Simulation summary

LDA run on Ni3Si4 (P-1), V_{Ni}[0] defect (8-fold site), periodic cell with 35 atoms finished: density of states within about 0.4 eV of the Fermi level = 0.331 states/eV per atom
GGA-PBEsol run on Al8CuRh2 (C2/m), (010) slab, 20.4-Å-thick slab finished: work function = 4.4 eV
HSE run on Au4Mg4Ba3 (Immm), V_{Au}[0] defect (next to 3 Ba and 6 Mg), 33-atom supercell, elemental reference states (remark: doubtful: it includes the strain energy of another functional's geometry) finished: formation energy = 2.0 eV
GGA-PBEsol run on γ-CuTi-type AgTi, Sc_{Ti} defect, 1/16 substitution finished: substitution energy = 0.1 eV